DFT results

We ran DFT-r2SCAN on Al1 As3 In2 in I-4m2 and found that its Hill-averaged shear modulus G_H is 33.50 GPa, its E_Hill is 85.55 GPa, its C11 is 116.2 GPa, its C12 is 26.92 GPa and its C13 is 48.97 GPa.
When BeSeO4 in I-4 is calculated with MACE-MPA-0 (machine-learned potential), the Hill-averaged shear modulus G_H is 28.99 GPa, the E_Hill is 67.53 GPa, the C11 is 78.12 GPa, the C12 is -11.77 GPa, the C13 is 27.16 GPa and the C33 is 70.93 GPa.
We ran MACE-MPA-0 (machine-learned potential) on Mn5CdS in P4/mmm and found that its Hill-averaged shear modulus G_H is 37.60 GPa, its E_Hill is 98.43 GPa, its C11 is 119.3 GPa, its C12 is 89.09 GPa, its C13 is 49.18 GPa and its C33 is 159.3 GPa.
When Ag3 C1 Sc1 in Pm-3m is calculated with PET-OMat-S (machine-learned potential), the Hill-averaged shear modulus G_H is 25.51 GPa, the E_Hill is 70.42 GPa, the C11 is 142.1 GPa, the C12 is 76.04 GPa and the C44 is 21.44 GPa.
When Co2 Fe2 Ni1 Pd3 in P2/m is calculated with PET-OMat-S (machine-learned potential), the Hill-averaged shear modulus G_H is 77.62 GPa, the E_Hill is 196.8 GPa, the Poisson's ratio (Voigt–Reuss–Hill average) is 0.268, the longitudinal wave speed c_L in a polycrystal is 5.019 km s⁻¹, the polycrystalline transverse sound velocity is 2.826 km s⁻¹ and the elastic-constant Debye temperature T_D is 398.4 K.
When wurtzite MgSe in P63mc is calculated with PET-MAD-S 1.6 (machine-learned potential), the Hill-averaged shear modulus G_H is 17.30 GPa, the E_Hill is 46.27 GPa, the C11 is 72.95 GPa, the C12 is 37.23 GPa, the C13 is 33.67 GPa and the C33 is 72.61 GPa.
When Ga5P4Sb in I-4 is calculated with MACE-MPA-0 (machine-learned potential), the Hill-averaged shear modulus G_H is 42.26 GPa, the E_Hill is 106.6 GPa, the C11 is 122.5 GPa, the C12 is 46.46 GPa, the C13 is 53.44 GPa and the C33 is 118.8 GPa.
We ran SevenNet-l3i5 (machine-learned potential) on Cr1 Fe1 S1 Te1 in P3m1 (remark: doubtful: it relaxed to a cell whose proportions differ from the given one's by over 8%) and found that its Hill-averaged shear modulus G_H is 31.54 GPa, its E_Hill is 78.68 GPa, its C11 is 121.0 GPa, its C12 is 52.61 GPa, its C13 is 30.49 GPa and its C33 is 51.68 GPa.